First-principles data

PBEsol+DMFT predicts that CaTiSeO6 (space group P312) has a theoretical electronic band gap of 3.75 eV.